When ClF3 on the chlorinated (-111) surface of monoclinic HfO2, carrying 2.3 terminal and 6.9 bridging Cl per nm² (not dissociated, surface concentration 0.76E14 cm-2) is calculated with rev-vdW-DF2//r²SCAN+rVV10 (remark: not checked against measurements; partly dissociated, with a bond stretched by over 18%; at best metastable, as a reacted form is lower in r2SCAN+rVV10), the adsorption energy, negative when adsorption is favourable is -0.63 eV.
When the gas-phase ligand exchange Ni(Me-amd)2 + AlH3 → NiH(Me-amd) + AlH2(Me-amd) (Me-amd: N,N'-dimethylacetamidinate) is calculated with r²SCAN-D4//ωB97X-D3(BJ) (remark: not checked against measurements), the enthalpy of the activated complex at 298 K relative to the separated-reactant asymptote (triplet route, elementary step 2 of 2) is -160.2 kJ mol⁻¹.
When the [Zn(C6H15NO3)(H2O)2]²⁺ complex in water (octahedral, singlet, ligand bound by 3 alcohol OH and 1 amine N, protonated at coordinated alcohol O ×3; ligand, in any protonation state: triethanolamine) is calculated with ωB97M-V/SMD//B3LYP-D4 with 12 explicit outer waters, the total IAO charge on the outer water molecules is 0.35 e.
When an N atom (bonded to H, C and Si, and to Ga of the surface) of intact adsorbed SiH2(NHtBu)2 on OH-terminated amorphous InGaZnO4 (6.9 OH nm⁻²) (0.43 nm⁻² coverage) is calculated with r²SCAN ΔSCF on r²SCAN+rVV10 geometries (remark: not checked against measurements; one small patch, and a learned potential made the glass; the surface is metastable, as it has a lower form; a bond of the surface opens), the core-level N 1s binding-energy shift (relative to N bonded to H, C and Si in gaseous SiH2(NHtBu)2) is 0.10 eV, the initial-state part of the N 1s shift (relative to N bonded to H, C and Si in gaseous SiH2(NHtBu)2) is 1.49 eV and the final-state (screening) part of the N 1s shift (relative to N bonded to H, C and Si in gaseous SiH2(NHtBu)2) is -1.39 eV.
When one NH3 molecule in non-crystalline As2Se3 (saddle-point configuration at one amorphous cell's bottleneck, nearest atom 2.09 Å from the bottleneck center in the gas-free matrix, minimum penetrant–matrix distance N–As 2.48 Å) is calculated with r²SCAN+rVV10 (remark: a learned potential made the glass; a lower path may be missing), the harmonic wavenumber ν̃ of the 7th highest guest mode in a rigid glass matrix is 500 1/cm, the harmonic wavenumber ν̃ of the 8th highest guest mode in a rigid glass matrix is 470 1/cm, the harmonic wavenumber ν̃ of the 9th highest guest mode in a rigid glass matrix is 270 1/cm, the harmonic wavenumber ν̃ of the 10th highest guest mode in a rigid glass matrix is 210 1/cm and the harmonic wavenumber ν̃ of the 11th highest guest mode in a rigid glass matrix is 180 1/cm.
When the band of the rock of CH3 bonded to N (the 2nd highest in wavenumber of 3 such; one mode per cell) at the reacting site after the step SiMe3(NMe2) → SiMe3* + NMe2* on bare (110)-oriented W (A_cell = 1.1 nm²) is calculated with rev-vdW-DF2 (remark: not checked against measurements; the product may have lower forms), the IR intensity per cell from the dynamic dipole normal to the surface is 0.0 km/mol.
When Cd on Ga's site next to O on N's site in wurtzite GaN [P63mc] (charge 0, atom: N with 3 Ga at 1.89 to 1.90 Å and 1 Cd at 2.16 Å, 2.2 Å from the defect) is calculated with r²SCAN ΔSCF (remark: such values missed their lab check), the N 1s core-level binding energy shift from the defect-free crystal is -0.59 eV, the initial-state component of the nitrogen 1s XPS chemical shift, referenced to the defect-free host is -0.55 eV and the core-hole screening component of the nitrogen 1s XPS chemical shift vs. the defect-free crystal is -0.04 eV.
When an O vacancy near the interface of amorphous ZrO2 on amorphous Al2O3 (0.9 Å into the amorphous Al2O3 from interface 1) is calculated with TASK (remark: one site in one model; a metastable level in HSE06; includes a wider rearrangement of the stack; the same calculation in HSE06 missed its lab check), the defect level (+1/0) above EV of a-ZrO2 is 3.53 eV.